{"formula": "H2 Li1 Pd1", "sg": "I41/amd", "xc": "r2SCAN", "heat of formation [eV/atom]": -0.39}
{"formula": "As1 Cd1 P1", "sg": "Pna21", "case": "temperature: 300, bands: hse06, carriers: holes, doping: 19", "xc": "strained cells' levels (r2SCAN, without spin-orbit coupling)", "deformation potential constant for holes [eV]": 1.2}
{"formula": "Mo2 O6 W1", "sg": "P-31m", "xc": "r2SCAN+U with independent particles and r2SCAN+U's gap, at long wavelengths", "IPA birefringence Δn(0) in the static limit": 0.076, "long-wavelength refractive index (IPA)": 2.84}
{"formula": "half-Heusler NaMgP", "sg": "F-43m", "xc": "TASK", "computed TASK lowest direct band gap minus fundamental band gap [eV]": 0.67}
{"formula": "Zr2C", "sg": "R-3m", "xc": "r2SCAN", "mean atomic volume [Å3/atom]": 17.4}
{"formula": "Cu2 Ge2 Te3", "sg": "R-3m", "xc": "HSE06", "mean atomic volume [Å3/atom]": 23.5}
{"formula": "monoclinic WO3", "sg": "P21/c", "xc": "r2SCAN", "theoretical density [g/cm³]": 7.16, "expt.": "density = 7.16 g/cm³ (specific gravity)"}
{"formula": "CuBe2BS4", "sg": "Pmc21", "xc": "HSE06", "computed Eg^dir [eV]": 3.75}
{"formula": "Rh4Pd6CdSi5", "sg": "Pm", "xc": "r2SCAN", "theoretical density [g/cm³]": 9.43, "cohesive energy per atom [eV/atom]": 5.07, "N(EF) [per eV per atom]": 0.268}
{"formula": "Ga5 Mo1", "sg": "I4/m", "xc": "r2SCAN", "mean atomic volume [Å3/atom]": 18.4}
{"formula": "CsB12N12(N3)", "sg": "P1", "xc": "r2SCAN", "theoretical density [g/cm³]": 2.37, "decomposition energy (negative if stable) [meV/atom]": 16, "cohesive energy per atom [eV/atom]": 6.44}
{"formula": "Cd1 Fe4 Mn1 O8", "sg": "F-43m", "xc": "r2SCAN+U", "shear modulus G [GPa]": 57, "Young's modulus E [GPa]": 153}
{"formula": "NpWO6", "sg": "P4/nmm", "xc": "HSE06, on the structure from r2SCAN+U, of the electrons alone, at long wavelengths", "refractive index anisotropy (Δn)": 0.204, "real part of the refractive index": 1.564}
{"formula": "Au1 Ga2 Ge7 Ir8 Ta9", "sg": "I-4m2", "xc": "r2SCAN", "mean atomic volume [Å3/atom]": 18.0}
{"formula": "cubic ScB12", "case": "(311) surface plane", "xc": "r2SCAN", "γ_surf [J m⁻²]": 2.91}
{"formula": "marcasite FeS2", "sg": "Pnnm", "case": "temperature: 600, bands: hse06, doping: 21", "xc": "Boltzmann transport at a constant relaxation time (r2SCAN's bands fitted to HSE06's, with spin-orbit coupling)", "thermopower at 600 K for electron doping of 10²¹ cm⁻³ within the constant scattering time approximation [uV/K]": -109, "conductivity effective mass m*c at 600 K for an electron concentration of 10²¹ cm⁻³ [m_e]": 1.10, "Fermi surface complexity factor at an electron concentration of 10²¹ cm⁻³ and 600 K": 2.4, "n-type PF_max (600 K, τ = 10 fs) [μW/(cm K²)]": 30.2, "peak thermoelectric power factor (PF) for electrons along the most favorable axis at 600 K with a constant relaxation time of 10 fs [μW/(cm K²)]": 38.9, "peak σS² along the most favorable axis relative to σS² along the least favorable axis at equal n-type doping (600 K)": 2.2}